{"compound": "polar orthorhombic HfO2 whose cation sites are 6.25% Al and 3.12% Ce, with 1.56% of the O sites vacant to compensate", "system": "zero stress, single Hf29Al2CeO63 SQS, lowest-energy unconstrained switching path found, 32 f.u. reversed", "method": "r2SCAN+rVV10", "remark": "not checked against measurements", "switching barrier [meV per formula unit]": 41.7}
{"compound": "Mg substituting for Al paired with O substituting for N at the 180° domain wall on (21-30) in wurtzite AlN", "system": "IDB* inversion domain boundary, kinks every 2½ unit cells, wall step by motion of these kinks, defect charge 0, positions (0.333, 0.667, 0) and (0.333, 0.667, -0.5) in units of the nonpolar parent's lattice vectors, 1 defect per 82 Å² of wall", "method": "HSE06 on r2SCAN+rVV10 geometries", "remark": "not checked against measurements", "binding energy to the wall (positive if they attract) [eV]": 0.087, "size of its energy difference between the two domains [eV]": 0.514}
{"compound": "Ru", "space_group": "P63/mmc, No. 194", "system": "ledge along [-12-10] characteristic of vicinal planes tilted towards (0001) from the (10-11) face, single-height step modelled by the stepped (30-34) surface without reconstruction, terraces 15.6 Å across ending in two closely spaced planes, edge termination most favoured by PBEsol, whose most undercoordinated atom is 7-coordinate Ru", "method": "RPBE on rescaled PBEsol geometries", "remark": "the same calculation in r2SCAN+rVV10 missed its lab check; depends on the convention for the terraces' area, here their perpendicular projection", "step formation energy per period [meV]": 313, "step formation energy per length [meV/Å]": 114.6}
{"compound": "a-In-Ga-O (cation ratio In:Ga = 1:5)", "system": "Ga atom (bonded to 4 O; 3.15 Å from the defect) at an O vacancy (charge +2; the missing O was bonded to 2 In and 2 Ga; nearest metals Ga at 2.0 Å, In at 2.4 Å, In at 3.0 Å, Ga at 3.1 Å and In at 3.3 Å)", "method": "DFT (r2SCAN)", "remark": "not checked against measurements; a learned potential made the glass; includes a lasting rearrangement of the glass; without the cell's charged background, about 0.2 eV higher per unit of positive charge; with the core hole its sign may differ", "initial-state Ga 1s binding-energy shift (relative to its element's mean in the defect-free film) [eV]": -0.02, "initial-state Ga 1s binding-energy shift (relative to the same atom without the defect) [eV]": 0.38}